When a Na atom occupying a Ga lattice site in wurtzite gallium(III) nitride in P63mc, hexagonal (charge -1, spin 1/2, about Cs symmetry, nucleus: Ga with 4 N at 1.93 to 1.95 Å, 1.95 Å from the atom with the most spin) is calculated with DD-PBE0 on HSE06 geometries (remark: the isotropic part lacks core polarization), the ⁶⁹Ga isotropic hyperfine coupling is -87.4 MHz and the ⁶⁹Ga anisotropic hyperfine parameter b (A∥ = a + 2b) is 2.47 MHz.